Calculated properties

monoclinic Be3HCl5 (space group C2/m) by r2SCAN+rVV10 -> calculated band gap 6.7 eV
rhombohedral Na3AuS2 (space group R-3c) by r2SCAN meta-GGA -> density 3.95 g/cm³, energy above competing phases -26 meV/atom, cohesive energy 3.16 eV/atom
rhombohedral TaOF3 (space group R3m) by r2SCAN+rVV10 -> exfoliation energy 10.9 meV/Å²
cubic perovskite CsCaF3 (space group Pm-3m) by DFT (PBE) -> volume 19 Å³/atom
triclinic VS2I2 (space group P-1) by r2SCAN+rVV10 -> net magnetic moment 0.0 μB/atom
tetragonal MnO (space group P42/mnm) by r2SCAN+U -> largest atomic moment 3.99 μB, magnetisation 0.00 T, lead of parallel spins over the best other order -125.6 meV per magnetic atom; vs experimental value: MnO (Fm-3m): ordered moment 4.79 μB (for Mn)
tetragonal TlAlTe2 (space group I4/mcm) by r2SCAN+rVV10 -> formation energy -0.6 eV/atom
cubic Cs2FeBO4 (space group F-43m) by r2SCAN+U -> net magnetic moment 0.0 μB/atom
orthorhombic LuAcS3 (space group Pnma) by HSE06 hybrid DFT -> calculated least direct gap 1.49 eV
tetragonal TlPH4I4 (space group I41/a) by HSE06+D3 -> net magnetic moment 0.0 μB/atom
triclinic Re3NCl6 (space group P-1) by r2SCAN+rVV10 -> net magnetic moment 0.0 μB/atom
tetragonal Cr4FeB3 (space group I4/mcm) by r2SCAN meta-GGA -> volume 9 Å³/atom